Simulation summary

According to r2SCAN, SnAgLi2 (F-43m) has an interband ε_2 averaged over 800–2500 nm of 7.9.

At the HSE06 level, Fe2TiV3P6O24 (P1) shows a theoretical lowest direct bandgap of 1.55 eV.

According to HSE06, SeS2 (C2) has a theoretical band gap of 2.33 eV.

According to r2SCAN, NpMg3O6 (R-3) has a spacing between the uppermost valence band and the next one of like spin of 0.61 eV and an energy separation between the spin-up and spin-down valence-band maxima of 0.05 eV.

At the r2SCAN+rVV10 level, OsZr6Cl15 (Im-3m) shows a cohesive energy with SOC of 4.85 eV atom⁻¹.

According to r2SCAN, Sn5Au3Sr2 (Ibam) has a density of states at the Fermi level with spin-orbit coupling of 0.37 per eV per atom.

At the HSE06 level, CuYBaTe3 (P21/m) shows a theoretical band gap of 1.02 eV.

At the r2SCAN level, Zn4Zr (Fm-3m) shows a ΔH_f of -0.28 eV atom⁻¹.

At the r2SCAN level, ScPbNaF6 (P-31c) shows an atomic volume of 15.8 Å³ per atom.

At the r2SCAN level, Zn4Mg7Sr3 (C2/m) shows a ħω_p of 3.73 eV, a root-mean-square Fermi velocity of 4.83 ×10⁵ m/s, an interconnect figure of merit ρλ of 18.5 ×10⁻¹⁶ Ω m², a smallest intraband plasma frequency of 3.11 eV, a maximum plasma energy ħω_p of 4.53 eV and a figure of merit ρλ along the optimal transport axis of 13.3 ×10⁻¹⁶ Ω m².

At the r2SCAN level, MgRhPt (Imma) shows an ε″ (interband, 0.5 eV) of 113, an ε″ (interband, 0.75 eV) of 80, an ε″ (interband, 1 eV) of 58, an ε″ (interband, 1.25 eV) of 39, an ε″ (interband, 1.5 eV) of 34 and an ε″ (interband, 2 eV) of 20.

At the r2SCAN level, Ru2YSiC (Cmcm) shows an optical reflectivity R at 450 nm of 45 %, an optical reflectivity R at 550 nm of 49 %, an optical reflectivity R at 633 nm of 48 % and an optical reflectivity R at 650 nm of 49 %.

At the r2SCAN level, Ca2Ni16In (R3m) shows a PDOS(E_F) of calcium 3d orbitals per eV per atom of Ca of 0.13, a PDOS(E_F) of nickel 3d orbitals per eV per atom of Ni of 1.14, a PDOS(E_F) of indium 5s orbitals per eV per atom of In of 0.10 and a PDOS(E_F) of indium 5p orbitals per eV per atom of In of 0.21.

At the r2SCAN+rVV10 shifted to the HSE06 gap level, LaSrO2At (P21/m) shows a principal refractive index at 589 nm (axis close to the bc-plane normal) of 2.03, a n (E ∥ b, λ = 589 nm) of 2.07 and a principal refractive index at 589 nm (axis inclined 6° to c) of 2.12.

At the r2SCAN level, Nb6TiHf (Cmmm) shows an absolute value of the spin moment μ_S at the Ti site (SOC included) of 0.51 μ_B and a net spin magnetisation including spin-orbit coupling of 1.07 μB per formula unit.

According to r2SCAN, Pd2GeSb (P21/c) has a resistivity–mean free path product along the worst axis of 19.7 ×10⁻¹⁶ Ω m².